First-principles data

crystal; system; method; remark; added area-specific resistance vs. the undoped boundary [fΩ m²]; area-normalized resistance [fΩ m²]; mean probability of electron backscattering into the (3 4̄ 0) grain for incidence from that grain [%]; mean probability of electron backscattering into the (2 1̄1 10) grain for incidence from that grain [%]; Landauer conductance per unit area [×10¹⁵ S/m²]
bcc-Mo asymmetric 52.2° Σ75 (3 4̄ 0)/(2 1̄1 10) grain boundary with O impurities; minimum-energy arrangement found, solute density 1.34 atoms nm⁻²; r2SCAN + Landauer transport; this method missed its lab check on pure metals' clean boundaries; 0.056; 1.00; 54.4; 53.7; 0.5408